Calculated properties

| Compound | Case | Theory | Remark | Result |
|---|---|---|---|---|
| interstitial O in a-InGaZnO4 cooled at a rate of 270 K ps⁻¹ | at a site where it rests at charge 0 as a peroxide ion, with O bonded to In at 2.18 Å, In at 2.21 Å, and O bonded to In at 2.11 Å, Fermi level at the conduction band minimum, against ½O2 | r2SCAN | a learned potential made the glass; not checked against measurements, and a related check on crystals missed; one site in one model | formation energy in charge state 0 0.78 eV; formation energy in charge state -2 -0.75 eV |
| Pt(MeCp)(CH3)2 adsorbed on Pt(111) | - | r2SCAN+rVV10//rev-vdW-DF2 | the same calculation in rev-vdW-DF2 missed its lab check | formation energy E_f with respect to solid platinum and gaseous CH4 and H2 6.41 eV |
| Ir(cyclo[CCH2CH2CHCHCH2CH2CH])(acac) adsorbed on Ir(111) | acac: acetylacetonate | optB88-vdW//rev-vdW-DF2 | the same calculation in rev-vdW-DF2 missed its lab check | E_f (vs. Ir(s), CH4(g), H2O(g), H2(g)) 10.94 eV |
| SiH adsorbed on the (10-12) facet of TaSi2 with Si as the terminating layer | - | rev-vdW-DF2 | this method missed its lab check | formation energy ΔEf with respect to gaseous SiH4 and H2 -0.72 eV |
| Mo2N(001) slab (β phase, Mo/N termination) with MoO(NH3) adsorbed | - | RPBE//rev-vdW-DF2 | the same calculation in rev-vdW-DF2 missed its lab check | E_f (vs. Mo(s), NH3(g), H2O(g), H2(g)) -0.27 eV |
| fluorine substituting for oxygen in amorphous indium gallium zinc oxide (In:Ga:Zn = 3:1:1) | fourfold O site in the pristine host with Ga at 2.00 Å and In at 2.19, 2.32 and 2.34 Å, EF = EC, ½F2 and ½O2 as references | HISS | a learned potential made the glass; not checked against measurements; one site in one model | formation energy in charge state +1 -0.96 eV; formation energy in charge state -1 0.03 eV |
| Rh(CH2CHCH)(CO)2 adsorbed on the Al/Rh-terminated RhAl(110) surface | - | r2SCAN+rVV10//rev-vdW-DF2 | the same calculation in rev-vdW-DF2 missed its lab check | E_f (vs. Rh(s), CH4(g), H2O(g), H2(g)) 5.94 eV |
| interstitial oxygen in amorphous indium gallium zinc oxide (In:Ga:Zn = 2:1:2) | at a site where it rests at charge 0 as a peroxide ion, with O bonded to Ga at 2.12 Å, In at 2.23 Å, and O bonded to Ga at 1.94 Å, Zn at 1.97 Å, Fermi level at the conduction band minimum, against ½O2 | HSE06 (relaxed in HSE06) | a learned potential made the glass; not checked against measurements, and a related check on crystals missed; one site in one model; the glass itself moved as HSE06 relaxed it | formation energy in charge state 0 1.06 eV; formation energy in charge state -1 0.77 eV; formation energy in charge state -2 -0.35 eV |
| Al(CH3)F/Rh(211) | - | RPBE//rev-vdW-DF2 | the same calculation in rev-vdW-DF2 missed its lab check; some starts fell apart, so it may be short-lived | E_f (vs. Al(s), CH4(g), HF(g), H2(g)) -1.88 eV |
| CH3N(C)CHCH(O)N(CH)CH3/Co(0001) | - | RPBE//rev-vdW-DF2 | the same calculation in rev-vdW-DF2 missed its lab check | formation energy relative to CH4(g), NH3(g), H2O(g) and H2(g) 11.13 eV |
| CH3C(C)CH/Ru(10-11) | - | optB88-vdW//rev-vdW-DF2 | the same calculation in rev-vdW-DF2 missed its lab check | formation energy ΔEf with respect to gaseous CH4 and H2 2.64 eV |
| oxygen interstitial defect in a-In-Zn-O, In/Zn = 5/1 | at a site where it rests at charge 0 as a peroxide ion, with O bonded to In at 2.31 Å, In at 2.36 Å, In at 2.42 Å, and O bonded to Zn at 2.06 Å, In at 2.20 Å, In at 2.39 Å, Fermi level at the conduction band minimum, against ½O2 | r2SCAN | a learned potential made the glass; not checked against measurements, and a related check on crystals missed; one site in one model | formation energy in charge state 0 0.39 eV; formation energy in charge state -2 -0.01 eV |